Simulation summary

PBE predicts that Rb2TlSbCl6 (Fm-3m) has a ΔH_f of -1.37 eV atom⁻¹.

PBEsol gives NiRh4Al5 (P4/m) a ΔH_f of -0.99 eV atom⁻¹.

PBEsol predicts that ordered Sn0.5Ge0.25Si0.25 (P3m1) has a ΔH_f of 0.12 eV atom⁻¹.

PBE+U predicts that CsCoNb2O7 (Pmc21) has a ΔH_f of -2.45 eV atom⁻¹.

r2SCAN gives Bi2FeAlO6 (R3) (remark: not the ground state; doubtful: it includes the strain energy of another functional's geometry) a ΔH_f of -1.91 eV atom⁻¹.

PBE gives ordered Sn0.5Si0.5O2 (P2) a ΔH_f of -1.99 eV atom⁻¹.

r2SCAN predicts that TiIrSi2 (Pmmm) has a ΔH_f of -0.53 eV atom⁻¹.

r2SCAN predicts that TiMoRu2 (P4/mmm) has a ΔH_f of -0.31 eV atom⁻¹.